Dy-doped polar orthorhombic Hf0.5Zr0.5O2 (Pca2₁) with Dy on 18.8% of cation sites and charge-compensating vacancies on 4.69% of O sites, no applied stress, one SQS realization with cell contents Hf13Zr13Dy6O61 by DFT (LDA) (remark: not checked against measurements; the polar phase is strongly distorted; a more distorted form of the stress-free polar phase is lower) => a-axis length 5.172 angstrom, unit-cell parameter b 5.086 angstrom, cell parameter c 5.087 angstrom
wurtzite-type Al0.75Sc0.25N containing Zr at 6.25% of cation sites and charge-balancing cation vacancies at 2.08% of cation sites, (0001) thin film under -3% biaxial strain, one quasirandom Al32Sc12Zr3N48 supercell by r²SCAN+rVV10 (remark: not checked against measurements) => a-axis length 3.177 angstrom, cell parameter c 5.098 angstrom
zinc blende Al0.67Sc0.33N with Mg on 8.33% of the cation sites and O on 8.33% of the anion sites, stress-free, one quasi-random Al28Sc16Mg4N44O4 cell by r²SCAN+rVV10 (remark: not checked against measurements) => a-axis length 4.550 angstrom
tungsten carbide in P-6m2, no. 187, WC-type by RPBE => unit cell dimension a 2.933 angstrom, cell parameter along the c axis 2.857 angstrom; vs expt.: a = 2.91, c = 2.84 Å (hexagonal)